Computed values

compound  space group  system  theory  remark  result
monoclinic ZrO2  -  (C_O–V_O) defect complex, charge -1, spin 1/2, on the O site with 4 Zr at a mean 2.21 Å and the O site with 3 Zr at a mean 2.09 Å, about C1 symmetry, nucleus: Zr with 5 O at 2.07 to 2.32 Å and 1 C at 2.10 Å, 3.47 Å from the atom with the most spin  r2SCAN on HSE06 geometries  not checked against measurements  quadrupole coupling eQVzz/h of ⁹¹Zr 43.5 MHz
ordered Hf0.5Zr0.5O2  Pc, monoclinic  (V_O–V_Zr) defect complex, polar orthorhombic phase, Hf and Zr in alternate (001) planes, charge -1, spin 1/2, on the O site with 1 Hf and 2 Zr at a mean 2.11 Å, about C1 symmetry, nucleus: Zr with 7 O at 2.07 to 2.27 Å, 3.79 Å from the atom with the most spin  HSE  this charge is never the stable one  quadrupole coupling eQVzz/h of ⁹¹Zr 16.3 MHz; field-gradient asymmetry η 0.79; net spin on the atom (in its Voronoi cell) 0.004 electrons; net d spin on the atom (in its PAW sphere) 0.002 electrons
ZrSiO4  I41/amd  N on O's site, charge 0, spin 1/2, about Cs symmetry, nucleus: Zr with 7 O at 2.12 to 2.30 Å and 1 N at 2.19 Å, 2.19 Å from the atom with the most spin  DD-PBE0 on HSE06 geometries  -  quadrupole coupling eQVzz/h of ⁹¹Zr -28.0 MHz; net spin on the atom (in its Voronoi cell) -0.003 electrons